According to r2SCAN on r2SCAN+rVV10 geometries, an unsupported 6-cation-layer ZrO$_{2}$ ($\bar{1}$11) slab cleaved from the monoclinic P21/c phase (2×1 cell, bare, 2 Y on Zr sites and 1 O vacancy per 89 Å² cell, dopants in the outermost cation layer) (remark: not checked against measurements) has an energy to dissolve bixbyite Y$_{2}$O$_{3}$ in the host and precipitate monoclinic ZrO$_{2}$ of -0.340 eV per Y and an E$_{vac}$ offset change vs. undoped film (dopant-side face − far face) of -0.49 eV.